DFT results

* bare (100) face of TiN, Mo atom (in Cl4Mo; bonded to 4 Cl, and to N of the surface) of the adsorbed product of the step MoCl5 → MoCl4* + Cl*, coverage 0.86 × 10¹⁴ cm⁻²: r2SCAN ΔSCF on r2SCAN+rVV10 geometries (remark: its lab check passed, but had no case like this; its calibration, in a metal, may not carry over; the product may have lower forms; about the mean of a spin-split line; less sure for a transition metal in a compound) binding energy Eb of the molybdenum 3d5/2 level with respect to the Fermi energy after calibration to one experimental line 228.25 eV
* the reaction Ru(cymene)(chd)* → Ru(cymene)* + chd* on Ru(10-15), chd: 1,3-cyclohexadiene, cymene: p-cymene: rev-vdW-DF2 transition-state Ru–C bond length for the bond being broken 3.18 Å, rigid-slab imaginary frequency at the first-order saddle point, given as a positive number 114 cm^-1, net charge on the adsorbate at the saddle point (Bader partitioning) -0.58 e, ZPE correction to the forward barrier 0.01 eV
* monoclinic AuAl (space group P2_1/m, #11), point defect Au_Al, 2e Al site with nearest neighbour Au at 2.59 Å (β = 92°): r2SCAN + dilute-defect thermodynamics (remark: not checked against measurements) effective defect formation energy in the stoichiometric compound at low temperature 1.07 eV
* Zn/Sn co-substituted wurtzite AlN with cation-site fractions of 12.5% Zn and 12.5% Sn, zero stress, single Al36Zn6Sn6N48 SQS, monodomain state: r2SCAN+rVV10 clamped-ion piezoelectric coefficient e33 -0.52 C/m2, internal-strain contribution to the piezoelectric constant e33 1.98 C/m2, unrelaxed-ion elastic constant C33 446 GPa
* H-terminated Si(111) (initially one H per surface Si) with 5.2 H atoms per nm² replaced by Br, recoil ejection of Br from the surface, individual trajectory of bromine recoiling perpendicularly outward from the very top of the slab, initial kinetic energy 4.904 eV, 1 Br–Si bond to the surface, 0 K, 1.15 nm² cell: r2SCAN molecular dynamics sphere-integrated magnetic moment on the Br after 16.19 fs 0.00 Bohr magnetons, sphere-integrated magnetic moment on the Br after 33.79 fs 0.00 Bohr magnetons, sphere-integrated magnetic moment on the Br after 53.59 fs 0.00 Bohr magnetons, sphere-integrated magnetic moment on the Br after 82.19 fs 0.00 Bohr magnetons, sphere-integrated magnetic moment on the Br after 115.19 fs 0.43 Bohr magnetons
* Si-C cleavage by HF(aq) in Si(OH)3-CH2SiH3 (cluster model for SiC or SiCO), dissociative reaction path, 1 M etchant, 4 added explicit waters: ωB97M-V/C-PCM//B3LYP-D4 (remark: this method missed its lab check) G_rel of the reactant complex (RC) at 25 °C, with the infinitely separated reactants set to zero 19.2 kJ mol⁻¹, Gibbs energy of the first transition state relative to the separated reactants (Si-C breaks and 2 H transfers, 25 °C) 163.5 kJ/mol, G(intermediate) − G(separated reactants) at 25 °C (bond cleaved, no new bond in its place) 123.8 kJ mol⁻¹, ΔG‡ of TS2 measured from the separated reactants at 25 °C (Si–F formation with 2 H transfers) 142.2 kJ mol⁻¹, Gibbs free energy of the product complex relative to the separated reactants at 25 °C -78.4 kJ mol⁻¹
* hexagonal HfRhGe (space group P-62m, #189), relaxed using the r2SCAN functional: HSE06 mean Fermi velocity vF 3.74 ×10⁵ m/s
* Si0.5Ge0.5(100)-(2×1), with one H on each dimer atom, etch step H(g) → H (on its neighbour Si), with the surface's Ge-Si parted (the first reaction of H• near the Ge-Si back bond of (*Si)2(*SiH)GeH), at a site where one Si atom starts bonded to Si at 2.35, Ge at 2.38, Ge at 2.40, Ge at 2.41 Å, 1.22 nm² cell: r2SCAN+rVV10 (remark: one random arrangement of the alloy) length of the newly formed Si-H bond in the product 1.51 Å
* the gas-phase dissociation FCO → CO + F: CCSD(T)//ωB97X-D3(BJ) (remark: not checked against measurements) bond dissociation energy D_0 1.41 eV
* unimolecular decomposition of SnI3(g) to SnI2(g) and I(g): B2GP-PLYP-D3(BJ)//ωB97X-D3(BJ) (remark: not checked against measurements) bond dissociation energy D_0 1.03 eV
* I/Cu(110) with 2.8 I atoms nm⁻² adsorbed on the originally clean surface, removal of one surface atom as CuI2(g), 0.72 nm² supercell: rev-vdW-DF2//r2SCAN+rVV10 (remark: not checked against measurements; an upper bound) lowest-energy removal cost among the sites examined, any ligands taken off the surface 4.75 eV
* isolated neutral Zn–W diatomic system, lowest-energy state found, with respect to the isolated atoms: scalar-relativistic PBE0 (remark: not checked against measurements; lacks spin-orbit coupling, which matters here) interaction energy at a separation of 1 Å 161.4 eV, interaction energy at a separation of 1.1 Å 101.8 eV, interaction energy at a separation of 1.2 Å 65.06 eV, interaction energy at a separation of 1.3 Å 42.34 eV, interaction energy at a separation of 1.4 Å 28.02 eV, interaction energy at a separation of 1.5 Å 18.73 eV